Computed values

According to SOGGA, TiSn₂TaSe₅S₃ (Pm, No. 6) (remark: doubtful: it includes the strain energy of another functional's geometry) has an E_mix (ref. TiSn₂TaS₈ and TiSn₂TaSe₈, both P2/m) of -2.924 meV/atom.